{"formula": "Sc2Ni3", "sg": "Cmce", "xc": "r2SCAN meta-GGA", "shear modulus μ [GPa]": 37, "Young's modulus (Y) [GPa]": 100}
{"formula": "Zn₃AuSr₄", "sg": "Pmm2, no. 25", "xc": "r2SCAN meta-GGA", "shear modulus μ [GPa]": 11, "Young's modulus (Y) [GPa]": 28}
{"formula": "Co₃Cr₃Ta₆C₂", "sg": "Imm2, no. 44", "xc": "r2SCAN meta-GGA", "shear modulus μ [GPa]": 135, "Young's modulus (Y) [GPa]": 338}
{"formula": "ZrAl3-type Pd3In", "sg": "I4/mmm", "xc": "r2SCAN meta-GGA", "shear modulus μ [GPa]": 54, "Young's modulus (Y) [GPa]": 145}
{"formula": "CdSr₂As₂", "sg": "Cmc2₁, no. 36", "xc": "r²SCAN+rVV10", "shear modulus μ [GPa]": 28, "Young's modulus (Y) [GPa]": 69}
{"formula": "Pt₅Co", "sg": "Cmmm, no. 65", "xc": "r2SCAN meta-GGA", "shear modulus μ [GPa]": 88, "Young's modulus (Y) [GPa]": 236}
{"formula": "HgY₃Se₂", "sg": "P3̄m1, no. 164", "xc": "r²SCAN+rVV10", "shear modulus μ [GPa]": 40, "Young's modulus (Y) [GPa]": 103}
{"formula": "Bi₃SiS₆", "sg": "Cmc2₁, no. 36", "xc": "r²SCAN+rVV10", "shear modulus μ [GPa]": 7, "Young's modulus (Y) [GPa]": 20}
{"formula": "Mg2Al2Se3S2", "sg": "P-3m1", "xc": "r²SCAN+rVV10", "shear modulus μ [GPa]": 24, "Young's modulus (Y) [GPa]": 60}
{"formula": "Pb₅S₂Br₆", "sg": "C2/m, no. 12", "xc": "r²SCAN+rVV10", "shear modulus μ [GPa]": 12, "Young's modulus (Y) [GPa]": 31}
{"formula": "stannite-type ZnCu₂GeS₄", "xc": "r2SCAN meta-GGA", "shear modulus μ [GPa]": 37, "Young's modulus (Y) [GPa]": 97}
{"formula": "Ga₅Ni₂La", "sg": "Immm, no. 71", "xc": "r2SCAN meta-GGA", "shear modulus μ [GPa]": 56, "Young's modulus (Y) [GPa]": 141}
{"formula": "Zn₂Cu₄Th", "sg": "I4/mmm, no. 139", "xc": "r2SCAN meta-GGA", "shear modulus μ [GPa]": 52, "Young's modulus (Y) [GPa]": 136}
{"formula": "Cu3SiSe4", "sg": "I-42m", "xc": "r²SCAN+rVV10", "shear modulus μ [GPa]": 26, "Young's modulus (Y) [GPa]": 71}
{"formula": "Ac₄GeTe₃", "sg": "Cmmm, no. 65", "xc": "r²SCAN+rVV10", "shear modulus μ [GPa]": 29, "Young's modulus (Y) [GPa]": 74}
{"formula": "full-Heusler InHfPd₂", "xc": "r²SCAN+rVV10", "shear modulus μ [GPa]": 41, "Young's modulus (Y) [GPa]": 114}
{"formula": "antiperovskite K₃OBr", "xc": "r2SCAN meta-GGA", "shear modulus μ [GPa]": 14, "Young's modulus (Y) [GPa]": 36}
{"formula": "Cd₂Ca", "sg": "Imma, no. 74", "xc": "r2SCAN meta-GGA", "shear modulus μ [GPa]": 17, "Young's modulus (Y) [GPa]": 44}
{"formula": "ZrGd₂O₅", "sg": "Pnma, no. 62", "xc": "r2SCAN meta-GGA", "shear modulus μ [GPa]": 72, "Young's modulus (Y) [GPa]": 188}
{"formula": "Co₄ThPr", "sg": "Pmmm, no. 47", "xc": "r2SCAN meta-GGA", "shear modulus μ [GPa]": 31, "Young's modulus (Y) [GPa]": 85}
{"formula": "SnGaV₄C₂", "sg": "Pmmn, no. 59", "xc": "r2SCAN meta-GGA", "shear modulus μ [GPa]": 113, "Young's modulus (Y) [GPa]": 280}
{"formula": "CuPdAsSe2", "sg": "Cmc21", "xc": "r²SCAN+rVV10", "shear modulus μ [GPa]": 30, "Young's modulus (Y) [GPa]": 81}
{"formula": "Ti4In3", "sg": "P63/m", "xc": "r2SCAN meta-GGA", "shear modulus μ [GPa]": 43, "Young's modulus (Y) [GPa]": 111}
{"formula": "Sn₂Sc₆O", "sg": "P3̄m1, no. 164", "xc": "r²SCAN+rVV10", "shear modulus μ [GPa]": 51, "Young's modulus (Y) [GPa]": 129}
{"formula": "Rh₂Y₆C", "sg": "P2₁/c, no. 14", "xc": "r2SCAN meta-GGA", "shear modulus μ [GPa]": 27, "Young's modulus (Y) [GPa]": 70}
{"formula": "GaSc₂Te", "sg": "P6₃/mmc, no. 194", "xc": "r2SCAN meta-GGA", "shear modulus μ [GPa]": 35, "Young's modulus (Y) [GPa]": 89}
{"formula": "CoHPO₃·H₂O", "sg": "Pca2₁, no. 29", "xc": "r²SCAN+rVV10", "shear modulus μ [GPa]": 27, "Young's modulus (Y) [GPa]": 69}
{"formula": "La2Pt4In3", "sg": "C2/m", "xc": "r2SCAN meta-GGA", "shear modulus μ [GPa]": 26, "Young's modulus (Y) [GPa]": 73}
{"formula": "Pb₂Te₃", "sg": "C2/c, no. 15", "xc": "r²SCAN+rVV10", "shear modulus μ [GPa]": 14, "Young's modulus (Y) [GPa]": 36}
{"formula": "MgZrB₂O₆", "sg": "R3̄, no. 148", "xc": "r²SCAN+rVV10", "shear modulus μ [GPa]": 84, "Young's modulus (Y) [GPa]": 213}
{"formula": "Gd₂Te₅", "sg": "Cmcm, no. 63", "xc": "r2SCAN meta-GGA", "shear modulus μ [GPa]": 20, "Young's modulus (Y) [GPa]": 51}
{"formula": "Sn₆V₆Y", "sg": "P6/mmm, no. 191", "xc": "r2SCAN meta-GGA", "shear modulus μ [GPa]": 88, "Young's modulus (Y) [GPa]": 216}